LaSc2Au3 (P4/mmm, no. 123) by r2SCAN meta-GGA -> interband contribution to ε_2 at 0.5 eV 49, interband contribution to ε_2 at 0.75 eV 41, interband contribution to ε_2 at 1 eV 41, interband contribution to ε_2 at 1.25 eV 21, interband contribution to ε_2 at 1.5 eV 14, interband contribution to ε_2 at 2 eV 9.4
Ag4Au8Si (Pmm2) by r2SCAN meta-GGA -> interband contribution to ε_2 at 0.5 eV 146, interband contribution to ε_2 at 0.75 eV 79, interband contribution to ε_2 at 1 eV 41, interband contribution to ε_2 at 1.25 eV 29, interband contribution to ε_2 at 1.5 eV 18, interband contribution to ε_2 at 2 eV 6.8